SnZnRh2 (Fm-3m) was studied in DFT-r2SCAN, where its C11 equals 195 GPa, its C12 equals 191 GPa and its C44 equals 88.3 GPa.
Within DFT-r2SCAN, Ga3AuMg3Ge2 (P-62m) is found to have a C11 of 122 GPa, a C12 of 51.2 GPa, a C13 of 43.0 GPa, a C33 of 142 GPa and a C44 of 19.7 GPa.
Within DFT-r2SCAN, Ir2NiV3 (Cmmm) is found to have a C44 of 152 GPa, a C55 of 146 GPa and a C66 of 180 GPa.
MoTi4 (I4/m) was studied in DFT-r2SCAN, where its C16 equals 9.8 GPa.
Within DFT-r2SCAN, CuPdMgSc (F-43m) is found to have a C11 of 134 GPa, a C12 of 81.7 GPa and a C44 of 44.9 GPa.
InCa2N (Cmcm) was studied in DFT-r2SCAN, where its C11 equals 110 GPa, its C12 equals 19.1 GPa, its C13 equals 22.5 GPa, its C22 equals 71.5 GPa, its C23 equals 32.5 GPa and its C33 equals 110 GPa.
MnPSe4 (C2/m) was studied in r2SCAN+rVV10, where its C46 equals -6.8 GPa.
Within r2SCAN+rVV10, La3GeBi (Cmcm) is found to have a C11 of 89.0 GPa, a C12 of 33.0 GPa, a C13 of 28.0 GPa, a C22 of 49.5 GPa, a C23 of 31.7 GPa and a C33 of 117 GPa.
GaVAsO (P4/nmm) was studied in DFT-r2SCAN, where its C11 equals 171 GPa, its C12 equals 104 GPa, its C13 equals 31.9 GPa, its C33 equals 79.3 GPa, its C44 equals 12.2 GPa and its C66 equals 50.1 GPa.
CaLiGe (Pnma) was studied in DFT-r2SCAN, where its C11 equals 71.3 GPa, its C12 equals 23.7 GPa, its C13 equals 21.5 GPa, its C22 equals 81.8 GPa, its C23 equals 28.9 GPa and its C33 equals 63.1 GPa.
Within DFT-r2SCAN, ZnCdO2 (Cm) is found to have a C44 of 26.0 GPa, a C55 of 39.4 GPa, a C66 of 21.8 GPa, a C15 of 20.5 GPa, a C25 of 1.2 GPa and a C35 of 19.7 GPa.
Within r2SCAN+U, NiV2O6·4H2O (C2/c) (remark: elastically unstable) is found to have a C46 of -14.7 GPa.
NbFe6Al5 (Immm) was studied in DFT-r2SCAN, where its C44 equals 112 GPa, its C55 equals 48.7 GPa and its C66 equals 113 GPa.
Within DFT-r2SCAN, Ga4IrRh3Y2 (P-4m2) is found to have a C11 of 193 GPa, a C12 of 103 GPa, a C13 of 121 GPa, a C33 of 188 GPa, a C44 of 25.0 GPa and a C66 of 39.5 GPa.
Within DFT-r2SCAN, UOs2Si2 (I4/mmm) is found to have a C11 of 305 GPa, a C12 of 148 GPa, a C13 of 120 GPa, a C33 of 320 GPa, a C44 of 98.2 GPa and a C66 of 137 GPa.
Ag3Mg2RuO6 (C2/m) was studied in DFT-r2SCAN (remark: elastically unstable), where its C46 equals 15.8 GPa.
AlPd2Hf2Sb (I-42d) was studied in DFT-r2SCAN, where its C11 equals 202 GPa, its C12 equals 103 GPa, its C13 equals 100 GPa, its C33 equals 198 GPa, its C44 equals 74.4 GPa and its C66 equals 73.4 GPa.
Within r2SCAN+rVV10, C10H10N2O3 (P-1) is found to have a C24 of 2.9 GPa, a C25 of -2.4 GPa, a C26 of 0.2 GPa, a C34 of 19.5 GPa, a C35 of 7.0 GPa and a C36 of 2.0 GPa.
Bi2RhNi (P-3m1) was studied in DFT-r2SCAN, where its C11 equals 155 GPa, its C12 equals 87.3 GPa, its C13 equals 87.2 GPa, its C33 equals 178 GPa, its C44 equals 54.7 GPa and its C14 equals 8.0 GPa.
Within DFT-r2SCAN, Cu2PtY8 (C2/m) is found to have a C46 of 4.0 GPa.
Within DFT-r2SCAN, Zn4NbHf (F-43m) is found to have a C11 of 248 GPa, a C12 of 79.8 GPa and a C44 of 76.7 GPa.
La7Zn3 (C2/m) was studied in DFT-r2SCAN, where its C44 equals 19.3 GPa, its C55 equals 10.6 GPa, its C66 equals 16.8 GPa, its C15 equals -1.1 GPa, its C25 equals -2.8 GPa and its C35 equals -1.3 GPa.
Within DFT-r2SCAN, Al2Zn2Ag5 (P-1) is found to have a C11 of 99.5 GPa, a C12 of 67.5 GPa, a C13 of 71.3 GPa, a C22 of 144 GPa, a C23 of 74.8 GPa and a C33 of 170 GPa.
Within r2SCAN+rVV10, NbRbCl6 (C2/c) is found to have a C11 of 34.0 GPa, a C12 of 8.9 GPa, a C13 of 7.8 GPa, a C22 of 27.4 GPa, a C23 of 9.7 GPa and a C33 of 33.2 GPa.